DFT results

[TASK on r2SCAN geometries] α-Ga2O3 (R-3c) with a 3.12% Ta fraction on the Ga sublattice (1.3×10²¹ cm⁻³), periodic array of neutral dopants, at the undoped r2SCAN lattice, site symmetry 1, no spin-orbit coupling (remark: not checked against measurements; another form is close in energy, and other methods may prefer it; one dopant per cell can't show mixed charge states; dopant states pin the Fermi level, so the carrier count is an estimate): free-electron count per dopant = 0.59